DFT results

According to DFT-r2SCAN, Cu3GeSe3S [Cm] has a mean Bader basin volume (Cu) of 14.3 Å³, a mean Bader basin volume (Ge) of 15.8 Å³, a mean Bader basin volume (Se) of 26.7 Å³ and a mean Bader basin volume (S) of 23.3 Å³.
At the r2SCAN+rVV10 level, Ca₁₁Zn₆Sb₁₂ [C2/m] shows a mean Bader basin volume (Ca) of 14.9 Å³, a mean Bader basin volume (Zn) of 18.3 Å³ and a mean Bader basin volume (Sb) of 42.6 Å³.